Simulation summary

At the HSE06+D3(BJ) level, Zr<sub>3</sub>SSe<sub>3</sub>Te<sub>2</sub> in P3m1, No. 156 shows an average DOS within approximately ±0.2 eV of the Fermi level of 0.149 states/eV per atom.
At the PBEsol level, BaFeRhP<sub>2</sub> in I-4m2, No. 119 (+0.5% [001] uniaxial strain) shows an average DOS within approximately ±0.2 eV of the Fermi level of 0.444 states/eV per atom, a strain energy per atom of 0.156 meV per atom and a uniaxial stress σ (positive in tension) of 0.522 GPa.
According to HSE06, Sn<sub>3</sub>Te<sub>4</sub> in R-3m, No. 166 has an average DOS within approximately ±0.2 eV of the Fermi level of 0.510 states/eV per atom.
At the vdW-DF2 level, TiIrZnCu in F-43m shows an average DOS within approximately ±0.2 eV of the Fermi level of 1.001 states/eV per atom and an average electron speed at the Fermi level of 3.114 10⁵ m/s.
At the HSE12+SOC level, Sr2TiAlO6 in Fm-3m (fixed Sr2ZrAlO6 cell) shows an average DOS within approximately ±0.2 eV of the Fermi level of 0.344 states/eV per atom.
According to LDA, AgNi<sub>2</sub>VS<sub>4</sub> in P-42m, No. 111 (uniaxially strained by +2.4% along [110], zero transverse strain) has an average DOS within approximately ±0.2 eV of the Fermi level of 0.777 states/eV per atom, an electron spin polarization in an energy window around E<sub>F</sub> of -52.32 % and a largest on-site spin moment of 0.548 μ_B.
According to r2SCAN, W<sub>2</sub>Mo<sub>2</sub>Al<sub>3</sub>Pt in Cmm2, No. 35 has an average DOS within approximately ±0.2 eV of the Fermi level of 0.564 states/eV per atom.
At the PBEsol level, TiVGe2Si2 in C2 (on the lattice of TiNbGe2Si2) shows an average DOS within approximately ±0.2 eV of the Fermi level of 0.413 states/eV per atom, an intraband plasma frequency ω<sub>p</sub> (isotropic average) of 3.557 eV and a product of resistivity and electron mean free path, averaged over directions of 20.19 10⁻¹⁶ Ω m².
According to PBEsol, Sc<sub>2</sub>TiSnN in P4/mmm, No. 123 has an average DOS within approximately ±0.2 eV of the Fermi level of 0.832 states/eV per atom, an arithmetic mean of the Voigt and Reuss shear moduli of 75.00 GPa, a Young's modulus (Voigt–Reuss–Hill average) of 188.8 GPa, a C11 of 219.7 GPa, a C12 of 61.23 GPa and a C13 of 86.66 GPa.
According to v2-sregTM, Ca<sub>2</sub>Ni<sub>3</sub>Au in R-3m, No. 166 has an average DOS within approximately ±0.2 eV of the Fermi level of 0.826 states/eV per atom.
At the HSE06 level, AgTi<sub>4</sub> in I4/mmm, No. 139 (under +4.5% shear between [100] and [001]) shows an average DOS within approximately ±0.2 eV of the Fermi level of 0.868 states/eV per atom, a strain energy per atom of 10.04 meV per atom and a shear stress σ<sub>s</sub> of 4.055 GPa.
At the HSE06 level, TiMo<sub>4</sub>Al<sub>3</sub> in I4/mmm, No. 139 (using the TiCu<sub>4</sub>Al<sub>3</sub> cell parameters) (remark: doubtful: it relaxed to a cell whose proportions differ from the given one's by over 8%) shows an average DOS within approximately ±0.2 eV of the Fermi level of 0.854 states/eV per atom.
According to PBEsol, YNiAl5 in P4/mmm has an average DOS within approximately ±0.2 eV of the Fermi level of 0.328 states/eV per atom, an arithmetic mean of the Voigt and Reuss shear moduli of 70.78 GPa, a Young's modulus (Voigt–Reuss–Hill average) of 170.7 GPa, a C11 of 211.9 GPa, a C12 of 32.48 GPa and a C13 of 42.33 GPa.
At the LDA level, B1 indium(II) selenide (uniaxially strained by +3% along [001], zero transverse strain) shows an average DOS within approximately ±0.2 eV of the Fermi level of 0.483 states/eV per atom, an average electron speed at the Fermi level of 8.513 10⁵ m/s, a strain energy per atom of 5.742 meV per atom and a uniaxial stress σ (positive in tension) of 2.241 GPa.
At the r2SCAN+rVV10 level, CrB<sub>3</sub> in R-3m, No. 166 (remark: doubtful: the average over energy may be far from the value at the Fermi level itself, and can even change the other way) shows an average DOS within approximately ±0.2 eV of the Fermi level of 0.160 states/eV per atom.
At the r2SCAN level, Ni<sub>2</sub>AuCd in P4/mmm, No. 123 (+0.5% [100] uniaxial strain) shows an average DOS within approximately ±0.2 eV of the Fermi level of 0.957 states/eV per atom, an average electron speed at the Fermi level of 2.956 10⁵ m/s, a strain energy per atom of -0.009 meV per atom and a uniaxial stress σ (positive in tension) of 0.360 GPa.
At the LDA level, RuCu<sub>3</sub> in Pmmm, No. 47 (using the RuIr<sub>3</sub> cell parameters) shows an average DOS within approximately ±0.2 eV of the Fermi level of 0.999 states/eV per atom and an average electron speed at the Fermi level of 2.989 10⁵ m/s.
According to PBEsol+SOC, Ti<sub>3</sub>Sn in Pm-3n, No. 223 has an average DOS within approximately ±0.2 eV of the Fermi level of 1.704 states/eV per atom.
At the HSE06 level, BaLaCd<sub>2</sub>Zn<sub>2</sub> in P-3m1, No. 164 (using the BaLaAu<sub>2</sub>Zn<sub>2</sub> cell parameters) shows an average DOS within approximately ±0.2 eV of the Fermi level of 0.866 states/eV per atom.
At the optB86b-vdW level, Ti2Al in Cmcm (on the lattice of V2Al) shows an average DOS within approximately ±0.2 eV of the Fermi level of 1.311 states/eV per atom, an electron spin polarization in an energy window around E<sub>F</sub> of -2.36 % and a largest on-site spin moment of 0.287 μ_B.
According to r2SCAN, Pt7Al in Fm-3m (on the lattice of Ir7Al) (remark: doubtful) has an average DOS within approximately ±0.2 eV of the Fermi level of 0.937 states/eV per atom.
According to PBEsol+D3(BJ), Mg<sub>3</sub>SnS<sub>4</sub> in P4/mmm, No. 123 (under +3.6% shear between [100] and [001]) has an average DOS within approximately ±0.2 eV of the Fermi level of 0.023 states/eV per atom.
According to PBEsol, Mn<sub>2</sub>CoIn in F-43m, No. 216 (-0.5% (111) biaxial strain) (remark: not the ground state) has an average DOS within approximately ±0.2 eV of the Fermi level of 0.952 states/eV per atom, an average electron speed at the Fermi level of 2.507 10⁵ m/s, an electron spin polarization in an energy window around E<sub>F</sub> of -43.12 %, a largest on-site spin moment of 3.338 μ_B, a strain energy per atom of 0.674 meV per atom and a mean in-plane normal stress in the tension-positive convention of -1.235 GPa.
At the r2SCAN level, Ir2RhPt in Pmm2 shows an average DOS within approximately ±0.2 eV of the Fermi level of 1.029 states/eV per atom, an average electron speed at the Fermi level of 4.638 10⁵ m/s, an intraband plasma frequency ω<sub>p</sub> (isotropic average) of 7.827 eV and a product of resistivity and electron mean free path, averaged over directions of 5.086 10⁻¹⁶ Ω m².